SG4 run on La₃Al₂ intermetallic (Immm) finished: formation energy from the elements = -0.31 eV/atom